Within r²SCAN+rVV10, monoclinic SnIn2O4 [P2_1/c] is found to have a V/N of 15 Å^3/atom. Within r2SCAN, ABW-type FeCsSiO4 is found to have a maximum local magnetic moment of 3.70 μ_B, a spontaneous magnetization of 0.00 T and an energy gain of the FM state over the most stable alternative spin configuration of -21 meV per magnetic atom.